Task: estimate the PBEsol result for Cd3MgSn2O8 [#6] (+2% equibiaxial strain in (100), other strain components zero).
Answer: average of the two in-plane principal stresses (tension taken as positive) 5.822 GPa

Task: estimate the PBE result for Ga2BAs3 [#156] (ε_biax = -1% in the (0001) plane).
Answer: perpendicular strain ε⊥ along the (0001) normal 0.411 %

Q: What does HSE06+D3(BJ) give for Cd5S3SeTe [#44]?
A: The computed smallest direct gap is 1.337 eV.

Task: estimate the PBE result for Li2NiAlO4 [#12] (ε_biax = +0.75% in the (001) plane).
Answer: net spin moment 0.12 Bohr magnetons per atom

Q: What does LAK give for SbVBi2I2 [#187] (remark: doubtful: it includes the strain energy of another functional's geometry)?
A: The formation enthalpy is 0.30 eV/atom.

Q: What does PET-OMat-S (machine-learned potential) give for NbV3O8 [#65]?
A: The average volume per atom is 10.9 A^3/atom.

Q: What does PET-OMAD-S (machine-learned potential) give for ordered CGe0.5Si0.5 [#12]?
A: The formation enthalpy is 0.43 eV/atom.

Task: estimate the PBEsol result for InB2N3 [#156] (remark: without LO-TO splitting).
Answer: top zone-centre optical mode 1246 cm⁻¹

Task: estimate the r2SCAN0 result for YScAlN3 [P3m1] (+1% biaxial strain in the (0001) plane).
Answer: computed smallest direct gap 3.685 eV

Q: What does PBE+D3(BJ) give for WSTe [#187]?
A: The D_calc is 9.259 g/cm³, the mean nearest-neighbour distance is 2.572 Å, the unit-cell parameter a is 3.312 Å, the c-axis lattice parameter is 12.97 Å and the average distance from the W site to its 6 nearest neighbors is 2.572 Å.

Task: estimate the GFN1-xTB (tight binding) result for ordered AlSb0.25As0.75 [#215] (+3% uniaxial strain parallel to [001]).
Answer: average volume per atom 22.8 A^3/atom

Q: What does LDA give for WC-type TaC [P-6m2]?
A: The lowest ω_opt(Γ) (< 0 if imaginary) is 512.6 cm⁻¹.

Q: What does r2SCAN+D3(BJ) give for AlBN2 [#25]?
A: The average volume per atom is 11.6 A^3/atom.

Task: estimate the LAK result for BaPtPb [P-6m2].
Answer: N(E) within ~0.2 eV of EF 0.583 states/eV per atom and average electron speed at the Fermi level 5.915 10⁵ m/s

Q: What does r2SCAN+rVV10 give for CdZnO2 [P4mm] (on the lattice of SnZnO2)?
A: The N(E) within ~0.2 eV of EF is 0.176 states/eV per atom and the average electron speed at the Fermi level is 4.961 10⁵ m/s.

Task: estimate the PBEsol result for Ni3Cu3Sn2 [#160] (under 20 GPa pressure).
Answer: relative volume variation -9.293 %